amorphous Ge40As22Se38; r2SCAN with HSE06's shift (remark: a learned potential made the glass; this method failed a lab check: Tauc gap, between like materials); calculated Eg (Tauc): 0.796 eV
a-Al-Si-Ca-O (cation ratio Al:Si:Ca = 51:29:20); r2SCAN with HSE06's shift (remark: a learned potential made the glass); calculated Eg (Tauc): 6.12 eV; n(633 nm): 1.621